ZrO2 in P42/nmc, interstitial Li | r²SCAN | net atomic charge of Li from Bader analysis, defect charge state +1 0.87 e